## PtSTe (No. 6)
r2SCAN+D3(BJ) results
electronic DOS in a window of about ±0.4 eV centered on the Fermi energy: 0.295 states/eV per atom

## GaRh9W2 (No. 123), Si_Ga, sublattice concentration 1/4
hybrid DFT (HSE06) results
electronic DOS in a window of about ±0.4 eV centered on the Fermi energy: 0.392 states/eV per atom